Calculated properties

GeN4Si2 [P1] / B3LYP (remark: doubtful: it includes the strain energy of another functional's geometry) / Ge3N4–Si3N4 mixing energy (P31c endmembers as reference) 6.829 meV per atom